When the Sb_S defect in sphalerite (ZnS) is calculated with DFT-HSE06, the dNN(Sb–Zn) at q = 0 is 2.50 Å, the off-center distance of the Sb dopant, charge state 0 is 0.05 Å, the dNN(Sb–Zn) at q = -1 is 2.45 Å and the off-center distance of the Sb dopant, charge state -1 is 0.01 Å.

When Ti(OiPr)4 adsorbed on bare α-Al2O3(0001) (molecular adsorption, coverage 0.73 nm⁻²) is calculated with r2SCAN+rVV10, the shortest bond from adsorbate Ti to surface O is 2.16 Å, the shortest bond from adsorbate O to surface Al is 1.79 Å, the largest change in Ti–O bond distance upon adsorption is 0.296 Å, the largest change in C–O bond distance upon adsorption is 0.055 Å and the largest change in C–H bond distance upon adsorption is -0.010 Å.

When tricarbonyl(2,3-dimethylbutadiene)ruthenium adsorbed on Si(100)-(2×1), with one OH and one H on each dimer, and every OH on the same side of the row (molecular adsorption, coverage 0.85 nm⁻²) is calculated with r2SCAN+rVV10 (remark: not checked against measurements), the adsorption energy, defined as E(adsorbate/surface) − E(surface) − E(free adsorbate) is -0.70 eV.

We ran ωB97M-V//r2SCAN+rVV10 on the reaction butanal → C4H8O* (in which the surface's O-Si bond parts) on amorphous SiO2 film surface with an areal OH density of 4.1/nm² (1.45 nm² surface unit cell) (remark: r2SCAN+rVV10 missed its lab check on barriers; one patch of a glass that a learned potential made; the slab has a lower form) and found that its surface reaction barrier starting from the adsorbed state is 1.96 eV and its transition-state energy relative to the separated reactants is 0.77 eV.

When the Ti_Ga defect in CuAu-I ordered In0.5Ga0.5As [P-4m2] (In and Ga in alternate (001) planes (the real alloy is mostly random), charge +1, atom: Ga with 4 As at 2.46 to 2.51 Å, 4.2 Å from the defect) is calculated with r2SCAN ΔSCF (remark: such values missed their lab check, which had only other elements; one k-point can split like atoms by about 0.3 eV), the ΔEB(Ga 2p) relative to the perfect crystal is 0.22 eV, the initial-state Ga 2p binding-energy shift with respect to the pristine crystal is 0.23 eV and the screening contribution to the Ga 2p binding-energy shift with respect to the pristine crystal is -0.01 eV.

When AlH(CH3)Cl surface species on an Al3Ti(110) slab with aluminum termination is calculated with rev-vdW-DF2 (remark: this method missed its lab check; some starts fell apart, so it may be short-lived), the energy of adsorption (negative = exothermic) is -1.79 eV and the formation energy relative to Al(s), CH4(g), HCl(g) and H2(g) is -1.82 eV.

We ran r2SCAN+rVV10//rev-vdW-DF2 on HCHO(ads) on the mixed Mo–Si termination of tetragonal MoSi2(110) (remark: the same calculation in rev-vdW-DF2 missed its lab check on binding energies) and found that its adsorption free energy in the harmonic approximation at 200 °C and 10 Pa is -0.85 eV, its adsorption free energy in the harmonic approximation at 300 °C and 10 Pa is -0.58 eV and its adsorption free energy in the harmonic approximation at 400 °C and 10 Pa is -0.31 eV.

We ran DFT-r2SCAN on self-trapped holes (peroxide, charge state +2) in amorphous In-Ga-O (In:Ga = 3:1) (in the few-Å vicinity of a VBM O atom, initially threefold coordinated by In (2.05, 2.14, 2.19 Å)) (remark: a learned potential made the glass; not checked against measurements, and a related check on crystals missed; a single hole may be bound too weakly; one site in one model; a lower form of another sort isn't counted; the holes would rather be in the valence band) and found that its effective two-electron correlation energy (U_eff) is -1.53 eV.

We ran PBE0-D3(BJ) on r2SCAN+rVV10 geometries on the reaction Si-O + NH3 → Si-NH2 + H-O of one molecule with one Si-O bond in amorphous Si2N2O (at one 1.67 Å bond picked for a low product, with the attacked Si bonded to 2 O and 2 N, and the leaving O to 2 Si at an angle of 89° to the bond) (remark: barely checked against measurements; a learned potential made the glass; probably about 0.2 eV too low, to judge by coupled cluster on molecules; a higher saddle may lie on the way) and found that its relative TS energy ΔETS (w.r.t. the gas-phase reactant and guest-free glass) is 2.27 eV and its reaction barrier measured from the molecule's most stable state beside the bond is 1.91 eV.

We ran HSE06 on r2SCAN geometries on an O atom (bonded to 2 In and 1 Ga; 3.71 Å from the defect) at an O vacancy (charge 0; the missing O was bonded to 2 In and 2 Zn; nearest metals Zn at 1.7 Å, In at 1.9 Å, In at 2.1 Å, Zn at 2.6 Å and Zn at 3.2 Å) in amorphous InGaZnO4 generated with a cooling rate of 270 K/ps (remark: such values missed their lab check; a learned potential made the glass) and found that its ¹⁷O quadrupolar coupling constant C_Q is 5.64 MHz.

When the Ta vacancy on Si/Ta-terminated CuAl2-type Ta2Si(101) (ideal cut, lowest-energy termination) is calculated with PBEsol + transition-state theory with r2SCAN vibrations (remark: the same calculation in r2SCAN missed its lab check on pure metals' adatoms; a lower path may exist; this ideal face wouldn't be stable in equilibrium), the log₁₀(D⊥ / cm² s⁻¹) of the defect at 300 °C, perpendicular to [-1-11] is -31.1, the log10 [δ_sD_s (cm³/s)] across [-1-11], 100 °C, stoichiometric compound is -58.9, the log10 [δ_sD_s (cm³/s)] across [-1-11], 300 °C, stoichiometric compound is -42.0 and the log10 [δ_sD_s (cm³/s)] across [-1-11], 400 °C, stoichiometric compound is -37.3.

We ran DFT (LDA) on Pca2₁ HfO2 with 3.12% Ca on cation sites, compensated by vacancies on 1.56% of O sites (Hf31CaO63 SQS (one configuration), (001) film strained biaxially by -2%, collective polarization reversal with role reversal of polar and spacer layers) (remark: not checked against measurements) and found that its polarization reversal barrier is 72.6 meV per formula unit, its energy of the switched state referenced to the as-built state, dopants staying on the same sites is 25.7 meV per formula unit and its Ps = ΔP/2 along the c axis is 57.4 μC/cm2.